First-principles data

RPBE on r²SCAN+rVV10 geometries predicts that (0001)-oriented wurtzite Al0.86B0.14N between short-circuited silicon-terminated NiSi2(111) electrodes (film 8 cation layers thick, zigzag-chain ordering of the rarer cation, CaF2-type NiSi2 coherently strained to the film, abrupt monodomain model) (remark: the same calculation in r2SCAN+rVV10 missed its lab check; the electrode is strained by up to 5.8%; an electrode reconstructed; includes any change in the interface's bonding) has an electron barrier with polarization pointing away from the electrode minus that with it pointing toward the electrode of -0.64 eV.

PBEsol with a finer k-mesh on r²SCAN+rVV10 geometries predicts that an orthorhombic (Pca2_1) Hf0.5Zr0.5O2(001) ferroelectric capacitor with W(110) electrodes at zero bias (8 cation planes thick, ordered alloy, bcc W strained to fit the film, abrupt single-domain model, polarization counted from cubic fluorite, with Ru in place of the metal of the electrode's first plane at its top interface, at the bottom electrode) (remark: the same calculation in r2SCAN+rVV10 missed its lab check; an electrode reconstructed; includes any change in the interface's bonding) has an electron barrier with polarization pointing away from the electrode minus that with it pointing toward the electrode of -0.39 eV.